Computed values

[DFT (r2SCAN)] D0a TiCu3: atomic volume = 12.6 Å³ per atom
[DFT (r2SCAN)] Hf4 N5 Zr4 (No. 25): atomic volume = 14.6 Å³ per atom